Computed values

r²SCAN on r²SCAN+rVV10 geometries predicts that intact adsorbed AlBr3 on hydroxylated α-Al2O3(0001), with 15.3 bridging OH per nm² (coverage 0.73 per nm²) has a change in vacuum level on adsorption (after minus before) of 2.12 eV.
HSE06 gives a Rh-on-Si substitution (Rh_Si) in zinc-blende Si0.5Ge0.5 (alloy with ordered site occupancies, energetically preferred defect structure taken separately for each charge) (remark: the same atoms are lower as another defect; not checked against measurements) a lowest eigenvalue of the elastic dipole tensor in charge state 0 (positive for lattice expansion) of -4.1 eV, an intermediate principal elastic dipole component, charge 0 (sign convention: positive = expansive) of -3.1 eV and an elastic dipole tensor, max. principal value (q = 0, > 0 for expansion) of 4.9 eV.
PBEsol + a wind-force scattering model predicts that the exchange of a solute Ir atom with a neighboring Al vacancy in Al (Fm-3m, cubic) (hop length 2.83 Å, hop vector (0, 0.5, 0.5) in units of the lattice vectors a, b, c) (remark: the same calculation in r2SCAN missed its lab check) has a K (= Z*w·ρ, j ∥ jump direction, negative along the electron flow) of -675 μΩ-cm.
BEEF-vdW on rev-vdW-DF2 geometries gives an ordered monolayer of the phosphonic acid C10H6F17O3P (R-PO(OH)2 → RPO3* + H2, R = 1H,1H,2H,2H-perfluorodecyl) on clean Cu(111) (remark: not checked against measurements; a small difference, which magnifies errors) a differential reaction energy per molecule from 2.60 to 3.04 molecules/nm² (negative = favorable) of -1.8 eV and a differential reaction energy per molecule from 3.04 to 3.64 molecules/nm² (negative = favorable) of -1.1 eV.